Calculated properties

[LAK with a full core hole on r2SCAN geometries] non-crystalline In–Ga–Zn oxide with [In]:[Ga]:[Zn] = 3:2:1, O atom (neighbours Ga at 2.00 Å (which has 5 O), In at 2.06 Å (6 O), In at 2.11 Å (6 O), In at 2.20 Å (6 O)), sample 2, generated by quenching, no defect introduced, smeared by 1 eV, energy axis anchored to the peak position measured for ZnO (remark: not checked against measurements; a learned potential made the glass): peak cross-section of the O K-edge absorption (1st of 2 peaks) = 0.84 Mb, peak cross-section of the O K-edge absorption (2nd of 2 peaks) = 0.85 Mb
[CCSD(T)//ωB97X-D3(BJ)] gas-phase dissociative ionization e⁻ + Ta(NtBu)(NH2) → Ta(NH2)⁺ + NtBu + 2 e⁻ (remark: not checked against measurements; a large triples correction; spin-contaminated; a ground state's spin is unsure): thermochemical threshold energy at 0 K = 13.11 eV
[HSE06] rocksalt PbSe in Fm-3m, #225, point defect Cᵢ (remark: a lower state may be missing; a charge may not be stable; a further charge may be stable; this method missed its lab check): highest stable charge = 4 e, lowest stable charge = -2 e
[ωB97M-V/C-PCM//B3LYP-D4] Si(NH₂)₂F-NHSiH₃ + NH₄⁺/HF₂⁻ reaction in water (Si–N cleavage, silicon nitride cluster model), 3 additional explicit water molecules, 1 M preassociated etchant, associative pathway (remark: this method missed its lab check): Gibbs energy of the reactant complex relative to the separated reactants (25 °C) = 34.7 kJ/mol, Gibbs energy of the first intermediate relative to the separated reactants (adduct, 25 °C) = -15.9 kJ/mol, Gibbs energy of the second intermediate relative to the separated reactants (adduct, 25 °C) = -9.0 kJ/mol, Gibbs energy of the third transition state relative to the separated reactants (Si-O forms, 25 °C) = 3.1 kJ/mol, Gibbs energy of the third intermediate relative to the separated reactants (adduct, 25 °C) = -45.5 kJ/mol